Computed values

amorphous Al₂O₃ network, reaction Al-O + H2S → Al-SH + H-O of one molecule with one Al-O bond, for one representative 1.75 Å Al–O bond, attacked Al coordinated by 4 O, leaving O by 3 Al, at 123° and 132° to the breaking bond
functional: PBE0-D3(BJ) on r2SCAN+rVV10 geometries
remark: a learned potential made the glass; the attacked bond doesn't fully break
computed zone-center band gap of the transition-state supercell: 5.02 eV
computed HOMO–LUMO gap of the product cell at Γ: 5.01 eV

amorphous Si₃N₄ network, reaction Si-N + H2 → Si-H + H-N of one molecule with one Si-N bond, at one 1.66 Å bond selected for low transition-state and product energies, attacked Si coordinated by 4 N, leaving N by 2 Si, Si–N–Si angle 113°
functional: PBE0-D3(BJ) on r2SCAN+rVV10 geometries
remark: a learned potential made the glass
computed band gap at Γ of the host cell before the molecule is added: 4.89 eV
computed Eg(Γ) of the cell in the reactant complex: 4.83 eV

amorphous SiO₂ containing one OH for every six silicon atoms (simulated as Si₃₆O₇₅H₆), reaction Si-O + HF → Si-F + H-O of one molecule with one Si-O bond, scissile bond of 1.62 Å chosen to give a low-energy product, attacked Si center 4-fold coordinated by O, departing O 2-fold by Si with a bond angle of 138°
functional: PBE0-D3(BJ) on r2SCAN+rVV10 geometries
remark: the glass is a bond-switching model
computed band gap at Γ of the host cell before the molecule is added: 8.18 eV
computed Eg(Γ) of the cell in the reactant complex: 8.08 eV
computed zone-center band gap of the transition-state supercell: 8.05 eV
computed HOMO–LUMO gap of the product cell at Γ: 7.88 eV

amorphous Al₂SiO₅ network, reaction Al-O + H2O → Al-OH + H-O of one molecule with one Al-O bond, one bond chosen for a low-lying TS, d(Al–O) = 1.92 Å, ∠Al–O–Al = 124° and 127° from this bond, 5 O on the attacked Al, 3 Al on the leaving O
functional: PBE0-D3(BJ) on r2SCAN+rVV10 geometries
remark: a learned potential made the glass
computed band gap at Γ of the host cell before the molecule is added: 6.62 eV
computed Eg(Γ) of the cell in the reactant complex: 6.62 eV
computed HOMO–LUMO gap of the product cell at Γ: 6.78 eV

normal-density SiO₂ continuous random network generated by bond switching, reaction Si-O + H2O → Si-OH + H-O of one molecule with one Si-O bond, for one representative 1.6 Å Si–O bond, attacked Si coordinated by 4 O, leaving O by 2 Si, Si–O–Si angle 156°
functional: PBE0-D3(BJ) on r2SCAN+rVV10 geometries
remark: the glass is a bond-switching model
computed band gap at Γ of the host cell before the molecule is added: 8.32 eV
computed Eg(Γ) of the cell in the reactant complex: 7.71 eV
computed zone-center band gap of the transition-state supercell: 7.92 eV
computed HOMO–LUMO gap of the product cell at Γ: 8.17 eV

amorphous SiBCN with 8% H (modelled as Si28B24N54C8H10), reaction Si-C + HBr → Si-Br + H-C of one molecule with one Si-C bond, at one 1.93 Å bond picked for a low transition state, with the attacked Si bonded to 3 N and 1 C, and the leaving C to 2 B and 2 Si at angles of 95°, 112° and 129° to the bond
functional: PBE0-D3(BJ) on r2SCAN+rVV10 geometries
remark: the glass is a bond-switching model; this glass's gap and easiest reactions may be those of defects
computed band gap at Γ of the host cell before the molecule is added: 4.30 eV
computed Eg(Γ) of the cell in the reactant complex: 4.29 eV
computed zone-center band gap of the transition-state supercell: 4.17 eV
computed HOMO–LUMO gap of the product cell at Γ: 4.31 eV

amorphous SiOCN with 11 at.% H (Si₄₀O₄₀N₁₈C₁₀H₁₄ model), reaction Si-N + HF → Si-F + H-N of one molecule with one Si-N bond, one representative bond, r = 1.77 Å, attacked atom Si (neighbors O ×1, N ×2, C ×1), leaving atom N (neighbors Si ×3, angles to the bond 107°/122°)
functional: PBE0-D3(BJ) on r2SCAN+rVV10 geometries
remark: the glass is a bond-switching model; the molecule splits at another bond first; the attacked bond doesn't fully break
computed HOMO–LUMO gap of the product cell at Γ: 6.48 eV

amorphous MgSiO₃ network, reaction Si-O + HF → Si-F + H-O of one molecule with one Si-O bond, attack on Si with 4 O ligands, at one bond of length 1.65 Å selected for a low TS, leaving O attached to 1 Si and 2 Mg at 93° and 113° relative to the bond
functional: PBE0-D3(BJ) on r2SCAN+rVV10 geometries
remark: a learned potential made the glass
computed band gap at Γ of the host cell before the molecule is added: 6.43 eV

hydrogenated amorphous silicon carbonitride (SiCN:H) with 39% H (modelled as Si36N22C28H54), reaction Si-CH3 + H2S → Si-SH + CH4 of one molecule with one Si-CH3 bond, at one 1.85 Å bond picked as typical, with the attacked Si bonded to 1 H, 2 N and 1 C, and the leaving C to 3 H and 1 Si at angles of 110°, 111° and 111° to the bond
functional: PBE0-D3(BJ) on r2SCAN+rVV10 geometries
remark: the glass is a bond-switching model
computed band gap at Γ of the host cell before the molecule is added: 5.49 eV
computed Eg(Γ) of the cell in the reactant complex: 5.55 eV
computed zone-center band gap of the transition-state supercell: 4.98 eV
computed HOMO–LUMO gap of the product cell at Γ: 5.53 eV

FSG dielectric (SiOF) with [F] = 7 at.% (Si₃₆F₈O₆₈), reaction Si-O + HF → Si-F + H-O of one molecule with one Si-O bond, scissile bond of 1.63 Å chosen to give a low-energy product, attacked Si center 4-fold coordinated by O, departing O 2-fold by Si with a bond angle of 123°
functional: r2SCAN+rVV10
remark: the glass is a bond-switching model
computed band gap at Γ of the host cell before the molecule is added: 6.39 eV
computed Eg(Γ) of the cell in the reactant complex: 6.35 eV
computed zone-center band gap of the transition-state supercell: 6.36 eV
computed HOMO–LUMO gap of the product cell at Γ: 6.31 eV